First-principles data

1. one added water molecule (whole or as two hydroxyls) in amorphous Ga2O3, at a site beside a void where it rests at charge 0 as two hydroxyls, with O bonded to Ga at 1.89 Å, Ga at 2.10 Å, and O bonded to Ga at 1.87 Å, Ga at 1.90 Å: HSE06 (relaxed in HSE06) (remark: a learned potential made the glass; not checked against measurements, and a related check on crystals missed; one site in one model; includes a lasting rearrangement of the glass) energy as two hydroxyls less that as the whole molecule -0.65 eV
2. F diffusion along the coincidence interface of Ir(111) with Ti-terminated TiN(111), matched at 16:13 surface cells, rotated by 13.9°, TiN strained by 0.8% and 0.8%: GGA-PBEsol (remark: the same calculation in r2SCAN missed its lab check; an idealized interface; metastable, as the host can rebuild around the defect) energy of the pair of substitutional F and a vacancy on Ir sites above the most stable state of F there 0.97 eV
3. bixbyite In2O3 (space group #206), magnesium-for-indium substitution, 24d site, 6-fold O coordination, mean distance 2.19 Å: DD-RSH-CAM (remark: a further charge may be stable; this method missed its lab check) highest stable charge 2 e, lowest stable charge -1 e
4. reaction Ni(dmap)2* → Ni(dmap)* + dmap* on Ni/Si-terminated NiSi(111), dmap: 1-dimethylamino-2-propoxide: r²SCAN+rVV10//rev-vdW-DF2 (remark: this method puts whole depositions too far uphill) reaction energy (each species adsorbed separately) -1.25 eV
5. InP (space group F-43m), interstitial Li at the intrinsic stacking fault on (111), charge +1, relative to its lowest site in the bulk on the polar fault's lower-energy side: r²SCAN (VASP) (remark: not checked against measurements; uncertain by about 0.005 eV from the potential step across the fault) site energy (1.3 Å from the fault's middle towards the anion face, beside 3 P) 0.205 eV, site energy (1.6 Å from the fault's middle towards the anion face, beside 4 P and 1 In) 0.576 eV, site energy (2.1 Å from the fault's middle towards the cation face, beside 3 P) 0.193 eV, site energy (4.7 Å from the fault's middle towards the cation face, beside 4 In and 6 P) 0.510 eV, site energy (4.7 Å from the fault's middle towards the anion face, beside 4 P) 0.023 eV, site energy (5.6 Å from the fault's middle towards the cation face, beside 4 P) -0.001 eV
6. nitrogen dangling bond with two Si neighbours and one Ga neighbour plus an added F atom, near the interface of Si3N4 grown on the polar faces of Al0.25Ga0.75N, 1.3 Å into the a-Si3N4 layer from interface 1 with the (0001) metal face of Al0.25Ga0.75N: r²SCAN (remark: one site in one model; a lower structure may be missing; the passivant doesn't stay bonded at the defect; the defect moves or rebonds away from this site; the same calculation in HSE06 missed its lab check) transition level above valence band of Al0.25Ga0.75N (-1/-2) 1.16 eV
7. V_O–H complex near the SiO2/polar GaN interface, Ga-face (0001) GaN/a-SiO2 interface 1, 1.2 Å into the SiO2: r²SCAN (remark: one site in one model; includes a wider rearrangement of the stack; not checked against measurements) passivation reaction energy (negative if exothermic) exchanging atoms with H2 molecules (Fermi level at mid-gap of GaN) -0.43 eV
8. elementary step cyclo[C(CH3)(SiI3)CHCHCHCH]* → cyclo[C(CH3)(SiI2)CHCHCHCH]* + I* on Si-terminated HfSi (210), axes b < c < a: harmonic transition-state theory on rev-vdW-DF2 (remark: this method missed its lab check on barriers; the barrier may be too low, as DFT didn't follow the whole path; it probably has a faster way to split) log10 of the backward rate constant in s⁻¹ (300 °C, per site at unit coverages) -2.1, log10 of the reaction probability per collision from the gas (300 °C) 0.0
9. a Si vacancy near the interface of SiO2 on Si0.75Ge0.25(110) strained to Si, 2.6 Å into the Si0.75Ge0.25 from interface 2, at a site bonded to 2 Ge + 2 Si, Fermi level at the VBM of Si0.75Ge0.25, against Si: HISS (remark: one site in one model; includes a wider rearrangement of the stack; not checked against measurements) formation energy (charge 0) 3.98 eV
10. gaseous ReO3, name: rhenium trioxide: G0W0@ωB97X-D3(BJ)//ωB97X-D3(BJ) (remark: not checked against measurements) binding energy of occupied level 7 (counted from the highest, with levels of like energy grouped) 15.3 eV, binding energy of occupied level 8 (counted from the highest, with levels of like energy grouped) 16.2 eV, binding energy of occupied level 9 (counted from the highest, with levels of like energy grouped) 29.5 eV, binding energy of occupied level 10 (counted from the highest, with levels of like energy grouped) 30.3 eV
11. the reaction AlI* → Al* + I* on Al/Rh-terminated RhAl(110) precovered with 8.9 O per nm², 1.01 nm² cell: r²SCAN+rVV10//rev-vdW-DF2 (remark: this method puts whole depositions too far uphill; the surface itself rearranges; may include a further rebuilding of the surface) reaction energy (each species adsorbed separately) -0.14 eV
12. unmodified titanium (0001), ordered monolayer of the amine C6H7N (R-NH2 → RNH2*, R = phenyl), 3.85 molecules/nm², 2 per cell: rev-vdW-DF2 (remark: this kind of calculation missed its lab check; r2SCAN+rVV10's magnetism here may be an artefact; such changes were mostly too negative; not every molecule is bonded to the surface; a ring has leant over, and binds through its carbons; without spin, though the layer may be magnetic) change in work function on coating -1.32 eV
13. surface reaction (CH3)2NNH2* → CH3N(CH2)NH2* + H* over Mo(110) in the presence of 2.3 adsorbed acac groups per nm², 1.75 nm² cell, acac: acetylacetonate: rev-vdW-DF2 (remark: the layer has a lower arrangement that the search missed) C-H distance in the transition state (breaking bond) 1.46 Å, magnitude of the transition state's imaginary frequency (rigid slab) 1078 cm-1, net Bader charge on the adsorbate in the transition state -0.24 e, zero-point correction to the forward barrier -0.16 eV
14. Sn at the coincidence interface of Ru(0001) with Ti-terminated TiN(111), one solute atom per 1.01 nm², matched at 16:13 surface cells, rotated by 13.9°, TiN strained by 0.3% and 0.3%: GGA-PBEsol (remark: the same calculation in r2SCAN missed its lab check; an idealized interface, with no sites tried inside the TiN; the conductor would break within itself first) Rice-Wang change in the work of separation per solute atom (negative if embrittling) (solute on the Ru fracture surface) -1.67 eV
15. wurtzite AlN (space group P63mc), Be on Al's site next to Ti on Al's site, charge +1, spin 1/2, about Cs symmetry, nucleus: Al with 4 N at 1.87 to 1.90 Å, 1.89 Å from the atom with the most spin, mean of 2 alike: PBEsol on HSE06 geometries quadrupole coupling eQVzz/h of ²⁷Al 4.62 MHz, net spin on the atom (in its Voronoi cell) 0.000 electrons
16. a-In–Ga–Zn–O with cation ratio In:Ga:Zn = 3:1:2, O atom (bonded to 4 In; 2.58 Å from the defect) at interstitial H (charge +1; as a hydroxyl; nearest metals In at 2.5 Å, Ga at 2.5 Å, In at 2.6 Å, In at 2.7 Å and Zn at 2.8 Å): r²SCAN (remark: such values missed their lab check; a learned potential made the glass) quadrupole coupling C_Q of ¹⁷O -2.30 MHz, field-gradient asymmetry η 0.70